2H-AlN, Hf_Al-Be_Al, charge 0, atom: Be with 4 N at 1.79 to 1.91 Å, part of the defect | r2SCAN | net Bader charge on Be in the ground state: 1.70 e
CMo₂ (Pbcn, #60), migration of the Be interstitial, cell edges ordered a < c < b | r2SCAN | Bader charge of Be in the lowest-energy configuration: 1.09 e | Be magnetic moment in the lowest-energy configuration: 0 Bohr magnetons | ΔV_rel (ground state): 7.0 Å3 | d_min(Be-C) in the lowest-energy configuration: 1.98 angstrom | d_min(Be-Mo) in the lowest-energy configuration: 2.19 angstrom
CuAu-I ordered In₀.₅Ga₀.₅As, V_As-Be_Ga, In and Ga in alternate (001) planes (the real alloy is mostly random), charge 0, atom: Be with 3 As at 2.21 to 2.23 Å, part of the defect | r2SCAN (remark: the vacancy's electrons may be shared out unevenly) | net Bader charge on Be in the ground state: 1.55 e
TiN (Fm-3m), Be on Ti's site | r2SCAN | Be Bader charge: 1.74 e | Be magnetic moment: 0 Bohr magnetons | relaxation volume: -2.7 Å3 | shortest Be-N interatomic distance: 1.76 angstrom
MoP (P-6m2), Be on Mo's site | r2SCAN | Be Bader charge: 1.55 e | Be magnetic moment: 0 Bohr magnetons | relaxation volume: 0.8 Å3 | shortest Be-P interatomic distance: 2.29 angstrom | shortest Be-Mo interatomic distance: 2.53 angstrom
Mo₂N (I4₁/amd, #141), migration of the Be interstitial | r2SCAN | QTAIM (Bader) net atomic charge of Be at the saddle point: 1.38 e | magnetic moment of Be at the transition state: 0 Bohr magnetons | transition-state relaxation volume: 10.3 Å3 | closest Be-N contact in the saddle-point configuration: 1.67 angstrom | closest Be-Mo contact in the saddle-point configuration: 2.15 angstrom
wurtzite GaN, Hᵢ-Be_Ga, charge 0, atom: Be with 3 N at 1.70 Å, part of the defect | r2SCAN | net Bader charge on Be in the ground state: 1.69 e